Calculated properties

When indium gallium zinc oxide (ZnInGaO$_4$) (R3m, No. 160) (ordered model, O site coordinated by 1 Zn and 3 In) is calculated with DFT-HSE06, the distance from O to Zn (the nearest Zn) is 1.98 Å, the stretching force constant between O and Zn (the nearest Zn) is 5.2 eV/Å², the distance from O to In (the 3 nearest In) is 2.19 Å and the stretching force constant between O and In (the 3 nearest In) is 4.2 eV/Å².